Computed values

KNbV2O8 (#62) | DFT-r2SCAN | theoretical electronic band gap: 2.92 eV